According to AM05, a zirconium substitutional on niobium (Zr_Nb) in NbTaHf (space group P3m1) (1 of 9 replaced) (remark: doubtful: it includes the strain energy of another functional's geometry) has a substitution energy of 0.27 eV.